Crystal & Theory & Remark & Result \\
\hline
Sb(0001) on C(110) (diamond structure) & r2SCAN+rVV10 & this method failed its lab check & work of separation W_sep 1.79 J/m²; Young–Dupré contact angle 0 ° \\
ScRh on CdSe(0001) & r2SCAN meta-GGA & - & γ_int -0.24 J/m² \\